Calculated properties

At the RPBE on r2SCAN geometries level, Cd_Si in titanium disilicide in Cmcm, no. 63 (lowest-energy inequivalent site, rich limits bounded by the elemental phases or spontaneous vacancy formation, competing compounds not considered) (remark: not checked against measurements) shows a heat of solution of bulk cadmium at the Ti-rich limit of 0.62 eV and a heat of solution of bulk cadmium at the Si-rich limit of 1.31 eV. According to RPBE ΔSCF on r2SCAN+rVV10 geometries, a surface Mo atom (bonded to 10 Mo, and to Hf of the adsorbate; 0.1 Å below the adsorbate-free surface's top heavy atom) beside intact adsorbed Hf(OEt)4 on bare Mo(110) (coverage 0.65 per nm²) (remark: its lab check passed, but had no case like this) has a Mo 3d5/2 BE (vs. EF, one-point calibration to experiment) of 227.39 eV and a XPS chemical shift of Mo 3d5/2 from the substrate component of -0.50 eV.